Computed values

B$_{2}$ReTi (Amm2) was studied in r2SCAN+rVV10, where its E$_{f}$ equals -0.78 eV atom⁻¹.
Mg$_{4}$PbS$_{3}$Se$_{2}$ (C2/m) was studied in r²SCAN, where its E$_{f}$ equals -1.36 eV atom⁻¹.
Within PET-OMat-S (machine-learned potential), Ag$_{8}$ScZr (P4/m) is found to have an E$_{f}$ of -0.13 eV atom⁻¹.
Within PET-OMat-S (machine-learned potential), Al$_{5}$AsPSb$_{3}$ (R3m) is found to have an E$_{f}$ of -0.25 eV atom⁻¹.
Within PET-MAD-S 1.6 (machine-learned potential), AlIn$_{4}$Sb$_{5}$ (I$\bar{4}$) is found to have an E$_{f}$ of -0.24 eV atom⁻¹.
Within optB88-vdW, ordered LiTlS0.5TeSe0.5 (C2, #5) is found to have an E$_{f}$ of -0.61 eV atom⁻¹.
VWO2 (R-3m) was studied in HSE, where its E$_{f}$ equals -1.37 eV atom⁻¹.
AlGaNP (R3m) was studied in GGA-PBEsol, where its E$_{f}$ equals -0.41 eV atom⁻¹.